Computed values

Compound; System; Functional; Remark; ¹⁷O C_Q [MHz]; Quadrupolar asymmetry
amorphous InGaZnO4; "O atom (bonded to 1 Ga and 2 Zn; 3.78 Å from the defect) at interstitial H (charge -1; as a hydroxyl; nearest metals Zn at 2.6 Å, Zn at 2.7 Å, In at 2.7 Å, Ga at 3.1 Å and Ga at 3.3 Å)"; r²SCAN; "such values missed their lab check; a learned potential made the glass; metals trap two of the electrons, and in HSE06 such forms are almost never as stable as charge +1; includes a lasting rearrangement of the glass"; 4.94; 0.31